DFT results

LDA gives a 2D sheet of ordered Mg0.5Zn0.5Cl2 (C2/m, monoclinic) (2 layers) a CBM depth below vacuum of 3.84 eV.

RPBE predicts that the ordered Cd0.5Hg0.5Se0.5Te0.5(11-20) surface (R3m, rhombohedral) (6.7 Å film) has a CBM depth below vacuum of 3.85 eV.

LDA gives the (11-20) surface of In3NPAs (P3m1) (7.9 Å film) a CBM depth below vacuum of 4.72 eV.

PBE+D3(BJ) gives a 2D sheet of Ta2S5 (C2/m, monoclinic) (2 layers) a CBM depth below vacuum of 5.71 eV.

revPBE+D3(BJ) gives a 2D sheet of GaSe (under -0.8% of biaxial strain in its plane) a CBM depth below vacuum of 3.39 eV.

PBE+D3 gives the antifluorite Li2Se(111) surface (3.4 Å film) a CBM depth below vacuum of 1.56 eV.

PBEsol predicts that the (010) surface of Sr2CuO3 (Immm) (8.0 Å film) has a CBM depth below vacuum of 2.72 eV.

HSE06@PBE gives the GaInO3(0001) surface (R-3, rhombohedral) (18.8 Å film) a CBM depth below vacuum of 4.18 eV.